Computed values

- A15 SnV₃: vdW-DF-cx net magnetic moment μ 0.00 μB per atom
- K3Cr2P3S12 (space group P21/c): DFT-LDA (remark: it relaxed far from the starting structure; in its own antiferromagnetic order) net magnetic moment μ 0.00 μB per atom
- Te-I: PBE0 a-axis lattice constant 4.736 Å, c 5.769 Å; vs measured: a = 4.45, c = 5.95 Å (hexagonal, helical chains, 295 K)
- filled skutterudite Os₄CeP₁₂: r²SCAN cell volume per atom 15.6 Å³ per atom